First-principles data

Mg4Zn4S5Se3 (P3m1); PET-MAD-S 1.6 (machine-learned potential); Hill-averaged shear modulus GH 23.92 GPa; Young's modulus E in the Hill approximation 63.32 GPa; stiffness matrix element C11 94.84 GPa; stiffness matrix element C12 45.32 GPa; stiffness matrix element C13 36.76 GPa; stiffness matrix element C33 111.1 GPa
Cu2GaGe3 (P-4m2); HSE; formation energy per atom 0.12 eV atom⁻¹